Q: What does r²SCAN give for an O atom (bonded to 1 In and 2 Ga; 2.43 Å from the defect) at an O vacancy holding one H (charge -1; as H on metal; the missing O was bonded to 2 In, 1 Ga and 1 Zn; nearest metals Zn at 1.8 Å, Ga at 1.9 Å, In at 2.0 Å, In at 2.6 Å and In at 3.8 Å) in amorphous InGaZnO4 with a low mass density of 5.24 g cm⁻³ (remark: not checked against measurements; a learned potential made the glass; it may ionize in a larger cell; metals trap two of the electrons, and in HSE06 such forms are almost never as stable as charge +1; without the cell's charged background, about 0.2 eV higher per unit of positive charge; with the core hole its sign may differ)?
A: The initial-state O 1s binding-energy shift (relative to its element's mean in the defect-free film) is 0.41 eV and the initial-state O 1s binding-energy shift (relative to the same atom without the defect) is 0.17 eV.

Task: estimate the r²SCAN result for an In atom (bonded to 6 O; 3.94 Å from the defect) at interstitial H (charge +1; as a hydroxyl; nearest metals Ga at 2.3 Å, In at 2.6 Å, In at 2.8 Å, In at 3.0 Å and In at 3.0 Å) in amorphous In-Ga-O with In:Ga = 3:1 (remark: not checked against measurements; a learned potential made the glass; without the cell's charged background, about 0.2 eV higher per unit of positive charge; with the core hole its sign may differ).
Answer: initial-state In 1s binding-energy shift (relative to its element's mean in the defect-free film) -0.46 eV and initial-state In 1s binding-energy shift (relative to the same atom without the defect) -0.24 eV

Q: What does scalar-relativistic r²SCAN give for an isolated system of one neutral technetium atom and one neutral tin atom (energetically most favorable electronic state identified)?
A: The highest occupied orbital energy (0.35 Å apart) is -5.12 eV, the highest occupied orbital energy (0.4 Å apart) is -4.07 eV, the highest occupied orbital energy (0.45 Å apart) is -4.17 eV, the highest occupied orbital energy (0.5 Å apart) is -5.32 eV, the highest occupied orbital energy (0.6 Å apart) is -4.31 eV and the highest occupied orbital energy (0.7 Å apart) is -4.48 eV.

Task: estimate the binary-encounter-Bethe (BEB) theory on Hartree-Fock orbitals with an ωB97M-V threshold result for gaseous Mn2(CO)10 (name: dimanganese decacarbonyl) (remark: not checked against measurements; its ionization threshold is unsure; Hartree-Fock's electronic state may differ from DFT's).
Answer: peak total electron-impact ionization cross section 29.8 Å² and electron energy at the peak of the ionization cross section 104 eV

Q: What does r²SCAN ΔSCF on r²SCAN+rVV10 geometries give for a C atom (in C4H13NSi2; bonded to 3 H and Si; one of 4 alike) of reacted SiMe3(NHSiMe3) (split into C4H13NSi2 (on Rh) and 2 × CH3 (on Rh)) on bare Rh(111) (coverage 1.01 per nm²) (remark: not checked against measurements; other products may be lower)?
A: The initial-state part of the C 1s shift (relative to C bonded to 3 H and Si in gaseous SiMe3(NHSiMe3), after adding the adsorbate-free surface's work function) is 1.62 eV.

Q: What does r²SCAN+rVV10//rev-vdW-DF2 give for the ligand detachment step Ru(CH3C(O)CHC(CH2)O)(CH3COCHCOCH3)* → Ru(CH3COCHCOCH3)* + CH3C(O)CHC(CH2)O* on Ru(10-11) (acac: acetylacetonate) (remark: the same calculation in rev-vdW-DF2 missed its lab check)?
A: The activation barrier from the adsorbed reactant is 1.60 eV.

Q: What does optB88-vdW//rev-vdW-DF2 give for Si2H6(ads) → 2 SiH3(ads) on TaSi2(10-12) with Si termination (remark: the same calculation in rev-vdW-DF2 missed its lab check; it probably has a faster way to split; no saddle, as the path falls straight to the products)?
A: The energy of the proposed path's top relative to the gas-phase reactant is -0.86 eV.

Task: estimate the GGA-PBEsol result for magnesium at the Σ13 (320)[001] symmetric tilt boundary of face-centered cubic Cu (one impurity atom per 0.69 nm²) (remark: the same calculation in r2SCAN missed its lab check).
Answer: segregation energy from a substitutional site in bulk Cu (negative if bound) (most stable site) -0.75 eV

Q: What does ωB97M-V//ωB97X-D3(BJ) give for the gas-phase dissociative electron attachment e⁻ + HfCpF3 → HfCpF2 + F⁻ (remark: not checked against measurements)?
A: The thermochemical threshold energy at 0 K is 3.42 eV.

Task: estimate the r²SCAN-D4/SMD//B3LYP-D4 with no outer waters result for the aqueous conversion of [NiCl4(H2O)2]²⁻ (octahedral, triplet) to [NiCl4(H2O)]²⁻ (square pyramidal, triplet) (balanced by liquid water) (remark: not checked against measurements; a species may have a lower form).
Answer: standard Gibbs energy change at 25 °C -2.3 kJ/mol

Task: estimate the HISS result for interstitial O in amorphous In-Ga-Zn-O with an In:Ga:Zn atomic ratio of 10:1:1 (site with a peroxide configuration at q = 0, O–Zn = 2.00 Å and O–In = 2.14 Å on one O, O–In = 2.17 and 2.41 Å on the other) (remark: a learned potential made the glass; not checked against measurements, and a related check on crystals missed; a single hole may be bound too weakly; one site in one model; a lower form of another sort isn't counted).
Answer: effective correlation energy U -0.56 eV

Task: estimate the r²SCAN result for Sn-doped tetragonal HfO2 (P42/nmc) with 3.12% of the cation sites substituted (fully relaxed, single Hf31SnO64 SQS) (remark: the same calculation in r2SCAN+rVV10 missed its lab check; the tetragonal cell has distorted in this method).
Answer: energy relative to the polar Pca21 phase 78.0 meV per formula unit

Task: estimate the RPBE//rev-vdW-DF2 result for SiCl2N(CH3)2* → N(CH3)2* + SiCl2* over Ni-terminated δ-Ni2Si (100) (b < a < c).
Answer: activation barrier from the adsorbed reactant 1.30 eV

Q: What does LDA give for calcium-doped ZrO2 in the polar Pca2_1 phase, Ca on 3.12% of cation sites with compensating V_O on 1.56% of O sites ((111) layer under equibiaxial strain of 0%, one Zr31CaO63 special quasi-random cell, domain-wall-free switching with interchange of spacer and polar sublayers) (remark: the same calculation in r2SCAN+rVV10 missed its lab check; real films switch at far lower fields)?
A: The intrinsic coercive field from the path's steepest slope (forward) is 9.4 MV/cm and the intrinsic coercive field from the path's steepest slope (backward) is 6.8 MV/cm.

Q: What does r²SCAN+rVV10 give for wurtzite GaN with Dy on 25% of the cation sites (stress-free, one quasi-random Ga36Dy12N48 cell, lowest unconstrained path found for polarization reversal in 48 formula units) (remark: 4f levels left out)?
A: The volume per cation site (at the transition state) is 26.17 Å³, the c/a ratio (at the transition state) is 1.604 and the theoretical band gap (at the transition state) is 1.84 eV.

Task: estimate the LAK + Landauer transport result for Ti substituting for Ni at the Σ3 (112)[1-10] symmetric tilt grain boundary in CsCl-type NiAl (solute coverage of 1.24 nm⁻²) (remark: the same calculation in r2SCAN missed its lab check on pure metals' clean boundaries; may not be converged).
Answer: specific resistance added to the clean boundary's 0.345 fΩ m², specific resistance 0.651 fΩ m², mean electron reflection probability 40.5 % and Landauer conductance per area 0.6217 ×10¹⁵ S/m²